## D019 Ti$_{3}$Al
GGA-PBEsol results
net magnetization: 0.0 μB per atom

## Sr$_{2}$Ga$_{6}$O$_{11}$ (space group Pnnm)
HSE results
net magnetization: 0.0 μB per atom

## Ag$_{2}$CdSiSeS$_{3}$ (space group Pmn2$_{1}$)
r²SCAN results
net magnetization: 0.0 μB per atom

## BaSi (space group Cmcm)
r2SCAN+rVV10 results
net magnetization: 0.0 μB per atom

## CuTaO$_{3}$ (space group R-3c)
r²SCAN results
net magnetization: 0.0 μB per atom

## ScTa3O9 (space group P21/m)
r2SCAN+rVV10 results
net magnetization: 0.0 μB per atom

## CuSc$_{17}$Ir$_{6}$O$_{36}$ (space group P1)
r²SCAN results
remark: the magnetic order is undecided
net magnetization: 0.0 μB per atom

## Zr$_{2}$NiGa$_{3}$ (space group P2/m)
r²SCAN results
net magnetization: 0.0 μB per atom

## ordered In$_{2}$Se$_{2.5}$S$_{0.5}$ (space group C2/m)
r²SCAN results
net magnetization: 0.0 μB per atom

## Mg$_{7}$GaV$_{8}$O$_{16}$ (space group P-1)
r2SCANh results
net magnetization: 0.0 μB per atom

## Ag$_{2}$In$_{2}$GeS$_{6}$ (space group Cc)
r2SCAN+rVV10 results
net magnetization: 0.0 μB per atom

## NaAg7Au8F32 (space group I422)
PBE0 results
net magnetization: 0.0 μB per atom

## Sr$_{4}$Sb$_{2}$O (space group I4mm)
r2SCAN+rVV10 results
net magnetization: 0.0 μB per atom

## Ta$_{6}$W$_{3}$Re (space group P2$_{1}$/m)
r²SCAN results
net magnetization: 0.0 μB per atom

## Y2AgAl3 (space group R-3m)
r²SCAN results
net magnetization: 0.0 μB per atom

## Mg$_{3}$Al$_{4}$Ir(HPO$_{4}$)$_{4}$(PO$_{4}$)$_{4}$·8H$_{2}$O (space group P1)
r²SCAN results
remark: the magnetic order is undecided
net magnetization: 0.0 μB per atom

## BaZn$_{2}$O$_{3}$ (space group Cmc2$_{1}$)
HSEsol results
net magnetization: 0.0 μB per atom

## La3GaO6 (space group Cmc21)
r2SCANh results
net magnetization: 0.0 μB per atom

## alpha-quartz-type FePO$_{4}$
r2SCAN+U results
net magnetization: 0.0 μB per atom

## IrWO$_{6}$ (space group P2$_{1}$/c)
r²SCAN results
net magnetization: 0.0 μB per atom

## MgNbBr$_{6}$ (space group P-31c)
r2SCAN+rVV10 results
net magnetization: 0.1 μB per atom

## Dy1 Ni2 P2 (space group I4/mmm, No. 139)
GGA-PBEsol results
remark: 4f moments left out
net magnetization: 0.0 μB per atom

## MnRu5Al4 (space group P4/mmm)
r²SCAN results
net magnetization: 0.0 μB per atom

## HfW2O8 (space group P213)
r²SCAN results
net magnetization: 0.0 μB per atom